Calculations on Co₃NiPt₄ in P4/mmm with r2SCAN meta-GGA yield a largest atomic moment of 2.21 μB, a magnetisation of 0.95 T, a size of the spin polarisation at Fermi level of 68 % and a lead of parallel spins over the best other order of 27 meV per magnetic atom. Calculations on Fe₂Li₃O₅ in C2/c with r2SCAN+U yield a largest atomic moment of 3.90 μB, a magnetisation of 0.00 T and a lead of parallel spins over the best other order of -68 meV per magnetic atom. With r2SCAN meta-GGA, we obtain for N₂VZn in I4̄2d a largest atomic moment of 0.83 μB, a magnetisation of 0.25 T, a size of the spin polarisation at Fermi level of 91 % and a lead of parallel spins over the best other order of 61 meV per magnetic atom. Calculations on Cs4Li2Cu5AlF24 in P2/m with r2SCAN+U (remark: the magnetic order is undecided) yield a largest atomic moment of 1.21 μB, a magnetisation of 0.00 T and a lead of parallel spins over the best other order of -63 meV per magnetic atom.